DFT results

Compound, Case, Theory, Result
"1H-MoS2 monolayer, free-standing, with two side-by-side S vacancies in the upper S plane and one Sr atom", where it lands from above, r2SCAN+rVV10, atoms-in-molecules (AIM) charge on Sr 1.52 e; Hirshfeld moment on Sr 0.01 μ_B; total magnetization 0 μ_B; minimum Sr–S distance 3.06 Å; minimum Sr–Mo distance 3.28 Å
tetragonal SrTiO3, "V_{Sr}–H_{i}, charge -1", r2SCAN, "Sr Bader charge (one atom, 3.5 Å from the defect center) 1.62 e; O Bader charge (one atom, 3.6 Å from the defect center) -1.27 e; Sr Bader charge (one atom, 4.4 Å from the defect center) 1.63 e; mean Bader charge on 2 O atoms at 4.5 Å from the defect centre -1.28 e; mean Bader charge on 3 O atoms at 4.7 Å from the defect centre -1.31 e; O Bader charge (one atom, 4.9 Å from the defect center) -1.31 e"